Computed values

HSE06 hybrid DFT gives Tc replacing Al in wurtzite AlN (charge -1, spin 5/2, about C3v symmetry, nucleus: Al with 4 N at 1.85 to 1.90 Å, 3.07 Å from the atom with the most spin, mean of 3 alike) a ²⁷Al quadrupolar coupling constant of -3.85 MHz, a nuclear quadrupole coupling asymmetry η of 0.51, a local spin population from Voronoi analysis of 0.022 electrons, a PAW-sphere s spin population of the atom of 0.001 electrons, an atomic p spin population ρ_p (PAW sphere) of 0.003 electrons and a d-projected spin magnetization within the atom's PAW sphere of 0.005 electrons. r2SCAN on HSE06 geometries predicts that Bi on Al's site in alpha-Al2O3 (space group R-3c) (charge +1, spin 1/2, about C3 symmetry, nucleus: Al with 6 O at 1.84 to 2.01 Å, 2.93 Å from the atom with the most spin) has a ²⁷Al quadrupolar coupling constant of 3.79 MHz and a local spin population from Voronoi analysis of -0.001 electrons.